Calculated properties

Ba2Pt3CuSn4 in P-4m2, +3% uniaxial strain along [001] | PET-OMAD-S (machine-learned potential) | cell volume per atom: 23.7 Å^3/atom
C11b Cr2Al in I4/mmm | PBEsol+DMFT | maximum long-time d-shell magnetic moment in the paramagnetic phase: 0.285 μB | highest instantaneous on-site magnetic moment of the d electrons: 1.951 μB | effective mass enhancement: 1.335